DFT results

With PET-MAD-S 1.6 (machine-learned potential), we obtain for Cs3Rb2Cl5 (space group P4/mmm) a bulk elastic modulus of 18 GPa.

Calculations on 2H-SiC (space group P63mc) with r2SCAN yield a bulk elastic modulus of 228 GPa. Measurements on SiC (β (cubic), F-43m) find a bulk modulus of 224 GPa.

With PET-OMat-S (machine-learned potential), we obtain for Ir1 Li2 O6 Os1 (space group R3, no. 146) a bulk elastic modulus of 155 GPa.

Calculations on Cd5 S2 Se2 Te1 (space group I-4m2, no. 119) with PBEsol yield a bulk elastic modulus of 53 GPa.

Calculations on Pb1 Se1 Sn2 Te2 (space group P3m1, no. 156) with SevenNet-0 (machine-learned potential) yield a bulk elastic modulus of 39 GPa.

Calculations on B2 TiRu (space group Pm-3m) with PBE yield a bulk elastic modulus of 215 GPa.

Calculations on C1 Ge1 Pb2 (space group R3m, no. 160) with PET-OMAD-S (machine-learned potential) yield a bulk elastic modulus of 51 GPa.

With r2SCAN, we obtain for Ga4P3Sb (space group Amm2) a bulk elastic modulus of 76 GPa.

With PBE, we obtain for Bi (space group Im-3m) a bulk elastic modulus of 53 GPa. As measured, Bi (I, R-3m) has a bulk modulus of 31.5 GPa.

With PBE, we obtain for Al1 In2 N3 (space group P3m1, no. 156) a bulk elastic modulus of 140 GPa.

Calculations on Mg2 N2 Sr1 (space group P4mm, no. 99) with AM05 yield a bulk elastic modulus of 76 GPa.

Calculations on WMo2N3 (space group P-6m2) with MACE-MPA-0 (machine-learned potential) yield a bulk elastic modulus of 438 GPa.